crystal  space group  functional  remark  ΔE_f [eV per atom]
AlGaHf4N2  P-6m2, #187  HSE06  -  -1.15
Hg5S2Se3  Imm2, #44  r2SCAN  -  -0.24
Zr2N2O  C2/m, #12  MACE-MPA-0 (machine-learned potential)  -  -2.08
AgCa2Si  Fm-3m, #225  MS-PBEl  -  -0.30
Zn2AgZr  F-43m, #216  MS-B86bl  -  -0.18
BiZr3  P6_3/mmc, #194  PET-OMat-S (machine-learned potential)  -  -0.18
AlGa2P3  C222, #21  PBEsol  -  -0.46
TiNi3In2  P4/mmm  PBEsol  -  -0.28
HfNb3C2N2  Pmmm  PET-MAD-S 1.6 (machine-learned potential)  -  -1.08
PtHf2S6  P-3m1, #164  r²SCAN+D3(BJ)  -  -1.43
LaYCuZn  P4mm  N12  -  -0.20
ZnBe6S2Se5  R3m, #160  r2SCAN  -  -0.97
CdRbSb  P6_3/mmc, #194  PBEsol+D3(BJ)  -  -0.33
Zn4AuZr  P6/mmm, #191  HSE06  doubtful: it includes the strain energy of another functional's geometry  -0.28
Pd2AgCu3  P4/mmm  PET-OMat-S (machine-learned potential)  -  -0.08
Al2InScN4  C2/m, #12  optB88-vdW  doubtful: it includes the strain energy of another functional's geometry  -1.29